We ran MACE-MPA-0 (machine-learned potential) on a Nb_Hf center in La3HfBi5 [P63/mcm] (site fraction 1/4) and found that its energy of substitution is 0.94 eV.

We ran SevenNet-l3i5 (machine-learned potential) on a Na_Sr center in tetragonal SrCuO2 (site fraction 1/8) and found that its energy of substitution is 3.55 eV.

When a Fe_Ti center in beta-dibarium titanate (site fraction 1/4) is calculated with r²SCAN+rVV10 (remark: doubtful: it includes the strain energy of another functional's geometry), the energy of substitution is 6.00 eV.

We ran hybrid DFT (HSE06) on an Al_Cd center (site 5 of 5) in Cd5Zn2Se3Te4 [P1] (site fraction 1/10) and found that its energy of substitution is 0.93 eV.

When a Li_Sn center in Sn2TiO4 [P42/mbc] (site fraction 1/8) is calculated with MACE-MPA-0 (machine-learned potential), the energy of substitution is -1.40 eV.

When an Au_Ag center in YAg2Al [Fm-3m] (site fraction 1/32) is calculated with DFT (r2SCAN), the energy of substitution is -0.89 eV.

When Se substituting for Br in LiBr [P42/mnm] (1 in 16) is calculated with DFT (r2SCAN), the energy of substitution is 2.86 eV.

When a P_As center (6-fold site) in BaAs2O6 [C2/c] (site fraction 1/8) is calculated with DFT-PBEsol, the energy of substitution is -2.40 eV.

We ran DFT (r2SCAN) on an In_Sn center in Au5Sn [R32] (site fraction 1/4) (remark: doubtful) and found that its energy of substitution is -0.48 eV.

When Re substituting for Ge in MnGaGe [P4/nmm] (1 in 8) is calculated with PET-OMat-S (machine-learned potential), the energy of substitution is 1.17 eV.

When a Zr_V center in VCoSi [P63mc] (site fraction 1/12) is calculated with GAM (remark: doubtful: it includes the strain energy of another functional's geometry), the energy of substitution is 0.51 eV.

We ran PBEsol+D3(BJ) on a Ge_C center in CdCN2 (cadmium carbodiimide) [R-3m] (site fraction 1/16) (remark: doubtful: it includes the strain energy of another functional's geometry) and found that its energy of substitution is 3.14 eV.